Compound; Space group; Theory; Result
phosphorus(V) sulfide; C2/c; r2SCAN+rVV10; "density-of-states mass of conduction electrons 4.5 m_0; effective density of states in the conduction band at 300 K 2.4e+20 per cm³; energy difference between the first and second conduction bands 0.03 eV; m_h* 1.9 m_0; DOS effective mass m*_DOS (holes) 3.3 m_0; hole effective density of states (Nv) at 300 K 1.5e+20 per cm³"
BaSn2O3; C2/c; DFT-r2SCAN; "density-of-states mass of conduction electrons 2.6 m_0; effective density of states in the conduction band at 300 K 1e+20 per cm³; energy difference between the first and second conduction bands 0.73 eV; m_h* 0.76 m_0; DOS effective mass m*_DOS (holes) 1.9 m_0; hole effective density of states (Nv) at 300 K 6.5e+19 per cm³"
Na3CeI4Br2; C2; r2SCAN+U; "density-of-states mass of conduction electrons 32 m_0; effective density of states in the conduction band at 300 K 4.5e+21 per cm³; gap to the next-higher conduction band in the same spin channel 0.00 eV; energy offset to the CBM of the other spin channel 0.87 eV; DOS effective mass m*_DOS (holes) 22 m_0; hole effective density of states (Nv) at 300 K 2.6e+21 per cm³"
Li4Ra3As4; Immm; r2SCAN+rVV10; "density-of-states mass of conduction electrons 1.0 m_0; effective density of states in the conduction band at 300 K 2.6e+19 per cm³; energy difference between the first and second conduction bands 1.10 eV; m_h* 0.48 m_0; DOS effective mass m*_DOS (holes) 1.3 m_0; hole effective density of states (Nv) at 300 K 3.6e+19 per cm³"